First-principles data

r2SCAN+rVV10 gives CsAg₂Sc₃Se₆ (space group C2/m) a ⟨V_Bader⟩(Cs) of 38.8 Å^3, a ⟨V_Bader⟩(Ag) of 20.8 Å^3, a ⟨V_Bader⟩(Sc) of 10.6 Å^3 and a ⟨V_Bader⟩(Se) of 32.6 Å^3.